With transition-state theory on r2SCAN+rVV10, we obtain for the reaction Hf(NMe2)4 → Hf(NMe2)3* + NMe2* (Hf(NMe2)4 = tetrakis(dimethylamido)hafnium) at a full inhibitor layer of butanethiol (bound by BuSH → C4H9S* + ½ H2; 5.9 per nm²), less one molecule per cell, on bare Mo(110) (1.54 nm² cell, gas at 10 Pa) (remark: not checked against measurements; a surface atom is drawn up, over an unknown barrier; from a constrained structure, not a true saddle; with estimated vibrations) a lg(A/s⁻¹) for the forward reaction of the adsorbed reactant, T = 250 °C of 9.0 and a log10[k(250 °C)/s⁻¹] for the adsorbed precursor state reacting of -50.4. Calculations on the reaction [C2H5O]* + Hf(NEtMe)4 → NEtMe* + [C2H5O]Hf(NEtMe)3 (Hf(NEtMe)4 = tetrakis(ethylmethylamido)hafnium) at a full inhibitor layer of ethanol (bound by EtOH → C2H5O* + ½ H2; 5.7 per nm²), less one molecule per cell, on clean Ru(0001) surface (surface cell area 1.57 nm², p = 10 Pa) with transition-state theory on r2SCAN+rVV10 (remark: not checked against measurements; an unconfirmed saddle; the top may be a constrained point on the way into the layer; with estimated vibrations) yield a lg(A/s⁻¹) for the forward reaction of the adsorbed reactant, T = 250 °C of 9.7 and a log10[k(250 °C)/s⁻¹] for the adsorbed precursor state reacting of -2.4. Calculations on the reaction Ru(EtCp)(dmpd) → Ru(dmpd)* + EtCp* (Ru(EtCp)(dmpd) = (2,4-dimethylpentadienyl)(ethylcyclopentadienyl)ruthenium) on clean TiN(100) (surface cell area 1.16 nm², p = 10 Pa) with transition-state theory on r2SCAN+rVV10 (remark: this method missed its lab check on sticking probabilities; a higher saddle may lie on the way; a lower path may exist; crowded by its periodic images; with estimated vibrations) yield a lg(A/s⁻¹) for the forward reaction of the adsorbed reactant, T = 250 °C of 12.9 and a log10[k(250 °C)/s⁻¹] for the adsorbed precursor state reacting of -0.1. Calculations on the reaction RuO4 → RuO4* (in which the surface's Si-N bond parts) at a full inhibitor layer of methanesulfonic acid (bound by MeSO3H + NH2* → CH3SO3* + NH3; 3.4 per nm²), less one molecule per cell, on amorphous Si3N4 surface with 4.3 NH2 nm⁻² and 4.3 NH nm⁻² (surface cell area 1.16 nm², p = 10 Pa) with transition-state theory on r2SCAN+rVV10 (remark: not checked against measurements; a structure isn't fully relaxed; from a constrained structure, not a true saddle; its edge-sharing tetrahedra may be unusually reactive; one patch of a glass that a learned potential made; the slab has a lower form; with estimated vibrations) yield a lg(A/s⁻¹) for the forward reaction of the adsorbed reactant, T = 250 °C of 12.3 and a log10[k(250 °C)/s⁻¹] for the adsorbed precursor state reacting of -22.9. With transition-state theory on r2SCAN+rVV10, we obtain for the reaction [C4H7O]* + HfCl4 → Cl* + [C4H7O]HfCl3* at a full inhibitor layer of butanoic acid (bound by nPrCOOH → C4H7O* + O* + ½ H2; 4.0 per nm²) on bare W(110) (1.48 nm² cell, gas at 10 Pa) (remark: not checked against measurements; with estimated vibrations) a lg(A/s⁻¹) for the forward reaction of the adsorbed reactant, T = 250 °C of 13.1 and a log10[k(250 °C)/s⁻¹] for the adsorbed precursor state reacting of 6.4. With transition-state theory on r2SCAN+rVV10, we obtain for the reaction O-H* + MoOF4 → O-MoOF3* + HF at a full inhibitor layer of acetic acid (bound by AcOH + OH* → C2H3O2* + H2O; 3.4 per nm²) on a-SiO2 with a surface OH coverage of 4.1 per nm² (surface cell area 1.45 nm², p = 10 Pa) (remark: not checked against measurements; one patch of a glass that a learned potential made; the slab has a lower form; with estimated vibrations) a lg(A/s⁻¹) for the forward reaction of the adsorbed reactant, T = 400 °C of 13.2 and a log10[k(400 °C)/s⁻¹] for the adsorbed precursor state reacting of -0.2. With transition-state theory on r2SCAN+rVV10, we obtain for the reaction O-H* + Hf(NEtMe)4 → O-Hf(NEtMe)3* + HNEtMe (Hf(NEtMe)4 = tetrakis(ethylmethylamido)hafnium) at a full inhibitor layer of butylphosphonic acid (bound by BuPO3H2 + OH* → PC4H10O3* + H2O; 3.3 per nm²) on a-HfO2 with a surface OH coverage of 6.7 per nm² (surface cell area 1.19 nm², p = 10 Pa) (remark: not checked against measurements; a structure isn't fully relaxed; from a constrained structure, not a true saddle; one patch of a glass that a learned potential made; other bonds change too; with estimated vibrations) a lg(A/s⁻¹) for the forward reaction of the adsorbed reactant, T = 250 °C of 9.4 and a log10[k(250 °C)/s⁻¹] for the adsorbed precursor state reacting of -31.5. With transition-state theory on r2SCAN+rVV10, we obtain for the reaction Ta(NMe2)5 → Ta(NMe2)4* + NMe2* (Ta(NMe2)5 = pentakis(dimethylamido)tantalum) on clean Cu(111) surface (surface cell area 0.88 nm², p = 10 Pa) (remark: this method missed its lab check on sticking probabilities; crowded by its periodic images; with estimated vibrations) a lg(A/s⁻¹) for the forward reaction of the adsorbed reactant, T = 250 °C of 12.7 and a log10[k(250 °C)/s⁻¹] for the adsorbed precursor state reacting of 1.2. Calculations on the reaction Mo(CO)6 → Mo(CO)5* + CO at a full inhibitor layer of hexafluoroacetylacetone (enol) (bound by Hhfac + OH* → C5HO2F6* + H2O; 2.7 per nm²), less one molecule per cell, on a-Al2O3 with a surface OH coverage of 7.2 per nm² (surface cell area 1.11 nm², p = 10 Pa) with transition-state theory on r2SCAN+rVV10 (remark: not checked against measurements; an unconfirmed saddle; one patch of a glass that a learned potential made; the slab has a lower form; with estimated vibrations) yield a lg(A/s⁻¹) for the forward reaction of the adsorbed reactant, T = 250 °C of 12.3 and a log10[k(250 °C)/s⁻¹] for the adsorbed precursor state reacting of -6.9.